rev-vdW-DF2 run on Si/Ti-terminated C54-TiSi₂(131) with one Si atom 2.8 Å below the surface replaced by S, a < b < c setting (remark: this method missed its lab check on pure metals) finished: energy to replace one silicon atom with sulfur, using gaseous H₂S minus H₂ as the source and solid silicon as the sink = -0.40 eV, E_segr from a like site at 4.6 Å depth to this site (negative if exothermic) = 0.01 eV
rev-vdW-DF2 run on In in place of one Ti atom 5.1 Å below the Si/Ti-terminated Ti5Si3(0001) surface (remark: this method missed its lab check on pure metals) finished: ΔE_sub (In from InH₃(g) − 3/2 H₂(g), Ti to Ti(s)) = -0.27 eV
rev-vdW-DF2 run on Zr in place of one Si atom in the top plane of the Mo/Si-terminated tetragonal MoSi2(110) surface (remark: this method missed its lab check on pure metals) finished: energy to replace one silicon atom with zirconium using the elemental solids as reservoirs = -0.12 eV, E_segr from a like site at 4.5 Å depth to this site (negative if exothermic) = -1.92 eV
DFT-r2SCAN run on substitutional Bi on the Ti site in amorphous Ti₃₅Al₁₅N₅₀, averaged over sites (remark: not checked against measurements; a learned potential made the glass) finished: E_sub (vs. bulk Bi and bulk Ti) = 5.24 eV